Computed values

orthorhombic CuGeO3 (space group Pmma), Zn substituting for Ge, 1 in 8 / r2SCAN+rVV10 (remark: not the ground state) / cell spin magnetic moment: 6 Bohr magnetons / largest on-site spin moment: 0.685 Bohr magnetons